Calculated properties

Task: estimate the LDA result for wurtzite magnesium telluride (under biaxial strain of +2.4% in the (11-20) plane).
Answer: avg. in-plane stress (+ = tension) 1.290 GPa

Task: estimate the PBE result for ZnHgBa₂O₄ [P2] (under biaxial strain of +3% in the (100) plane).
Answer: avg. in-plane stress (+ = tension) 2.825 GPa

Q: What does PBE give for Hf₃GeO₈ [P-43m] (under biaxial strain of +2% in the (111) plane)?
A: The avg. in-plane stress (+ = tension) is 5.664 GPa.

Task: estimate the r2SCAN result for HfGe₃O₈ [Cmmm] (under biaxial strain of -3.6% in the (001) plane).
Answer: avg. in-plane stress (+ = tension) -16.94 GPa

Q: What does PBE give for HfSnSiO₆ [P2] ((001) biaxial strain, ε_∥ = +2%, ε_⊥ = 0)?
A: The avg. in-plane stress (+ = tension) is 3.187 GPa.

Q: What does r2SCAN give for aluminium oxide [Pna2₁] (under biaxial strain of +2.4% in the (010) plane)?
A: The avg. in-plane stress (+ = tension) is 9.185 GPa.

Q: What does PBEsol give for Ti₂ZrBa₃O₉ [P4/mmm] (under biaxial strain of -3% in the (100) plane)?
A: The avg. in-plane stress (+ = tension) is -12.74 GPa.

Task: estimate the PBEsol result for hexagonal La2O3 [P-3m1] (-3% biaxial strain in the (0001) plane, other dimensions held).
Answer: avg. in-plane stress (+ = tension) -12.21 GPa